r²SCAN gives monoclinic Bi<sub>3</sub>Sb<sub>2</sub>Se (C2/m, #12) an elastic-constant Debye temperature T<sub>D</sub> of 147.8 K.
PBEsol+DMFT predicts that a (110) film of FeCoZn (about 10 Å thick) has a calculated band gap E<sub>g</sub> of 0.00 eV.
GGA-PBEsol predicts that triclinic Sc<sub>2</sub>Cu<sub>2</sub>Hf<sub>2</sub>AsS<sub>7</sub> (P1, #1) (close pair) (remark: doubtful) has a defect–defect interaction energy (negative if attractive) of -0.827 eV.
PBEsol+SOC predicts that cubic Rb<sub>2</sub>CoF<sub>6</sub> (Fm-3m, #225) has a magnetic moment per atom of 0.11 μB/atom.
LDA gives a Zn<sub>Cd</sub> center (next to 3 S and 3 Se) in monoclinic PbCd<sub>4</sub>S<sub>3</sub>Se<sub>2</sub> (C2/m, #12) (1 in 12) a calculated largest spacing between adjacent energy levels near the Fermi level of 0.304 eV and a calculated HOMO-LUMO gap of 0.304 eV.
r²SCAN gives a trigonal Ag<sub>2</sub>AuIn(11-20) slab (P3m1, #156) (6.0 Å film) a surface energy per unit area of 0.63 J m⁻².
LDA gives monoclinic Ag<sub>2</sub>AlGaTe<sub>4</sub> (Pc, #7) a calculated band gap E<sub>g</sub> of 0.00 eV.
GGA-PBEsol predicts that a La<sub>Ca</sub> center (next to 3 Ag, 6 P and 3 Zn) in trigonal Ca<sub>3</sub>Ag<sub>2</sub>Zn<sub>2</sub>P<sub>4</sub> (P-3m1, #164) (1 in 9) has a substitution energy E<sub>sub</sub> of -0.15 eV.
GGA-PBEsol predicts that an Ag<sub>Cu</sub> center in monoclinic RuNi<sub>2</sub>Cu (Cm, #8) (1 in 9) has a mean density of states in a window of roughly ±0.4 eV centred on E<sub>F</sub> of 1.369 states/eV per atom, a spin polarisation near the Fermi level of -14.44 % and a maximum local spin moment of 0.378 Bohr magnetons.
LDA predicts that Fe substituting for Cr in HfCrN (P4/nmm) (1 in 8) (remark: doubtful: it includes the strain energy of another functional's geometry) has a substitution energy E<sub>sub</sub> of 1.07 eV.
GGA-PBEsol gives CaY2Ru (P4/mmm) (remark: without LO-TO splitting) a maximum zone-center phonon frequency (no LO-TO splitting) of 192 1/cm.
LDA predicts that the (110) surface of ZrNbMn2 (Fm-3m) (8.7 Å film) has a mean density of states in a window of roughly ±0.2 eV centred on E<sub>F</sub> of 1.374 states/eV per atom and a spin polarisation near the Fermi level of -27.70 %.
GGA-PBEsol predicts that monoclinic Ba<sub>2</sub>CP<sub>2</sub>Br<sub>2</sub> (C2/m, #12) has an average volume per atom of 31.8 Å³/atom.
AM05 gives a hexagonal La<sub>3</sub>Pt<sub>2</sub>In<sub>3</sub>(10-10) slab (P-62m, #189) (13.5 Å film) a mean density of states in a window of roughly ±0.2 eV centred on E<sub>F</sub> of 0.688 states/eV per atom.
N12 gives a Si<sub>Ga</sub> center (site 1 of 3) in monoclinic Ca<sub>3</sub>Ga<sub>5</sub> (P2<sub>1</sub>/m, #11) (1 in 20) a mean density of states in a window of roughly ±0.4 eV centred on E<sub>F</sub> of 0.377 states/eV per atom.
HSE gives a tetragonal Ta<sub>4</sub>IrCo(101) slab (P4/mcc, #124) (9.8 Å film) (remark: doubtful: it includes the strain energy of another functional's geometry) a surface energy per unit area of 2.87 J m⁻².